Q: What does r2SCAN meta-GGA give for Ta2VPt3 (space group Pmma)?
A: The bulk modulus B0 is 246 GPa.